Computed values

Q: What does r2SCAN+rVV10 give for a C atom (bonded to 2 H, N and C; one of 4 alike) of intact adsorbed Hf(NEtMe)4 on dried amorphous SiO2, with strained, exposed Si and 1.4 free OH per nm² (coverage 0.69 per nm²) (remark: one small patch, and a learned potential made the glass; the surface is metastable, as it has a lower form; at best metastable, as a reacted form is lower)?
A: The shortest C–H bond length is 1.09 Å, the longest C–H bond is 1.10 Å, the bonded C–N distance is 1.48 Å, the bond length d(C-C) is 1.53 Å and the height h above the top non-H atom of the adsorbate-free slab is 1.3 Å.

Q: What does scalar-relativistic r2SCAN give for the Sr + I system (two neutral atoms in free space) (spin-polarized (unrestricted), lowest state found)?
A: The number of excess majority-spin electrons at a distance of 0.35 Å is 3, the number of excess majority-spin electrons at a distance of 0.4 Å is 1, the number of excess majority-spin electrons at a distance of 0.45 Å is 1, the number of excess majority-spin electrons at a distance of 0.5 Å is 5, the number of excess majority-spin electrons at a distance of 0.6 Å is 1 and the number of excess majority-spin electrons at a distance of 0.7 Å is 1.

Task: estimate the transition-state theory on optB88-vdW//r2SCAN+rVV10 result for bis(ethylcyclopentadienyl)ruthenium adsorbed on a full inhibitor layer of 1,3-dimethylimidazol-2-ylidene (bound by IMe → C5H7N2* + ½ H2; 3.8 per nm²), less one molecule per cell, on clean Ru(0001) (1.57 nm² periodic slab model) (remark: not checked against measurements; with estimated vibrations).
Answer: Arrhenius parameter E_a of molecular desorption at 250 °C 1.08 eV, log10 of the first-order rate constant for molecular desorption in s⁻¹ at 150 °C 5.4, log10 of the first-order rate constant for molecular desorption in s⁻¹ at 250 °C 7.8 and log10 of the first-order rate constant for molecular desorption in s⁻¹ at 350 °C 9.5

Q: What does ωB97M-V//ωB97X-D3(BJ) give for gaseous Si(OtBu) (name: (tert-butoxo)silicon)?
A: The Si(3p) character of the attached electron's orbital at the anion's equilibrium geometry is 88 %, the O(2p) character of the attached electron's orbital at the anion's equilibrium geometry is 8 % and the √⟨r²⟩ of the excess-electron orbital at the anion's equilibrium structure is 2.2 Å.

Task: estimate the PBE0-D3(BJ)//ωB97X-D3(BJ) result for the gas-phase dissociative electron attachment e⁻ + BCl2(OtBu) → BCl(OtBu) + Cl⁻ (remark: not checked against measurements).
Answer: thermodynamic threshold (T = 0 K) 1.46 eV

Task: estimate the r2SCAN+rVV10//rev-vdW-DF2 result for SiH3SiH* dissociation to SiH3* + SiH* on Mo5Si3(110)-Si (remark: the same calculation in rev-vdW-DF2 missed its lab check; the saddle is mainly another motion than the bond's breaking).
Answer: intrinsic activation energy of the surface step, from the adsorbed reactant 0.56 eV

Task: estimate the LAK on r2SCAN geometries result for a Ga atom (bonded to 6 O; to 5 O without the defect; 3.98 Å from the defect) at an O vacancy (charge +2; the missing O was bonded to 3 Ga; nearest metals Ga at 2.1 Å, Ga at 2.4 Å, Ga at 3.0 Å, Ga at 3.2 Å and Ga at 3.5 Å) in amorphous-phase Ga2O3 (remark: such values missed their lab check; a learned potential made the glass; the structure isn't a minimum in HSE06; includes a lasting rearrangement of the glass).
Answer: C_Q(⁷¹Ga) 18.1 MHz

Task: estimate the HSE06+rVV10 on r2SCAN+rVV10 geometries result for one Ag atom on free-standing graphene with a single C vacancy, at 6% biaxial tension (remark: the same calculation in r2SCAN+rVV10 missed its lab check).
Answer: E_b at the lowest-energy site, relative to the free atom (positive = bound) 3.10 eV, relative energy of the permeation transition state (reference: isolated atom) -1.95 eV, energy of the most strongly bound site measured from the adatom state on the pristine sheet -2.88 eV and transition-state energy for passing through the sheet, relative to an adatom on the pristine sheet -1.73 eV

Q: What does optB88-vdW//r2SCAN+rVV10 give for the reaction Mo(CO)6 → Mo(CO)5* + CO* at a full inhibitor layer of iodoethane (bound by EtI → C2H4* + I* + ½ H2; 2.7 per nm²) on clean W(110) (1.48 nm² periodic slab model) (remark: not checked against measurements; from a constrained structure, not a true saddle; the inhibitors move aside, over an unknown barrier; the top may be a constrained point on the way into the layer)?
A: The ΔE_TS (vs. separated reactants) is 0.17 eV and the transition-state destabilization by the inhibitor (positive if raised), inhibited minus uninhibited surface at their respective best sites is 4.67 eV.

Q: What does rev-vdW-DF2//PBE0-D3(BJ) give for the gas-phase reaction SiCl3CH2CHCH2 → SiCl3CHCHCH2 + H (remark: not checked against measurements)?
A: The heat of reaction, ΔH, at 298 K is 349.7 kJ mol⁻¹.

Q: What does DD-PBE0 give for interstitial hydrogen in amorphous indium gallium zinc oxide (In:Ga:Zn = 1:1:2) (N = 162 atoms, sample 1, E_F − E_CBM = 0, with respect to ½H2) (remark: a learned potential made the glass; the activation energy is too high, to judge by measurements)?
A: The combined formation (lowest) and long-range migration energy, E_f + E_b, in the +1 charge state is 0.73 eV.

Task: estimate the LC-ωPBE-D3(BJ)/SMD//B3LYP-D4 result for the aqueous cleavage of the Si-N bond of Si(NH2)3-NHSiH3 (a cluster model of silicon nitride) by water (helped by acetic acid) (extra explicit waters: 3, etchant: 1 M, mechanism: associative) (remark: this method missed its lab check).
Answer: free energy of the pre-reaction complex with respect to the isolated reactants at 25 °C -5.2 kJ mol⁻¹, ΔG‡(TS1) vs. separated reactants (Si–O formation, 25 °C) 20.4 kJ mol⁻¹, Gibbs energy change from the separated reactants to the first intermediate (adduct) at 25 °C -6.5 kJ mol⁻¹, G_rel of intermediate 2 (adduct, 25 °C, reference: reactants at infinite separation) -11.1 kJ mol⁻¹, ΔG(TS3, H transfer) vs. separated reactants at 25 °C 3.0 kJ mol⁻¹ and ΔG(INT3, adduct) vs. separated reactants at 25 °C -32.8 kJ mol⁻¹

Task: estimate the r2SCAN+rVV10 result for the band of the bend of OH bonded to two Al (the 4th highest in wavenumber of 4 such; 3 modes per cell) at the reacting site after the step O-H* + Hf(MeCp)2Me(OMe) → O-Hf(MeCp)2(OMe)* + CH4 on α-Al2O3(0001) (hydroxylated, bridging OH: 15.3 nm⁻²) (slab model with a cell area of 1.4 nm²) (remark: not checked against measurements; the product may have lower forms; less sure, as it couples to atoms that were held).
Answer: IR intensity per cell from the dynamic dipole normal to the surface 6.5 km/mol

Q: What does TASK on r2SCAN geometries give for zinc-blende SiC (3C, F-43m) with 6.25% Ga substitution on the Si sublattice (3.0×10²¹ dopants/cm³) (periodic neutral impurities, r2SCAN lattice of the undoped host, spin-orbit coupling neglected) (remark: not checked against measurements)?
A: The doping-induced valence band edge shift (aligned at the host cores) is 0.198 eV, the unfolded spectral weight of the valence band maximum is 87 %, the VBM weight on Ga is 5.8 %, the CBM shift upon doping, with host-core alignment is 0.213 eV, the Bloch spectral weight of the CB edge is 97 % and the Ga-projected weight of the conduction-band edge is 4.6 %.

Task: estimate the r2SCAN+rVV10 with PBEsol's Born charges and ε∞ result for SrTiO3 (perovskite, 8 f.u.) with Mg-for-Ti substitution (×1) and O vacancy (×1) (minimum-energy configuration among those sampled, fully optimized, P1 symmetry, a ≤ b ≤ c in pseudocubic notation, monodomain, clamped-cell response at 0 K) (remark: this method missed its lab check; the cell is polar, so this may be a frozen ferroelectric's response; its symmetry isn't settled; omits the quantum motion that keeps real SrTiO3 non-polar).
Answer: large-signal permittivity along c over ±1 MV/cm 155, induced polarization at 1 MV/cm in the stiffer direction along the c axis 13.47 μC/cm2, volumetric energy density stored at a c-axis bias of 1 MV/cm of the stiffer polarity 4.38 J/cm³, field-induced polarisation along c at 1 MV/cm, softer sense 13.82 μC/cm2 and U_stored (E = 1 MV/cm, E ∥ c, softer polarity) 4.20 J/cm³

Q: What does rev-vdW-DF2 give for adsorbed Pt(CH3)(CO) on Pt(111)?
A: The q_Bader(ads) is 0.01 e, the ΔΦ upon adsorption (1 adsorbate per 1.29 nm²) is -0.32 eV and the ω_max of the adsorbate (harmonic) is 3018 cm⁻¹.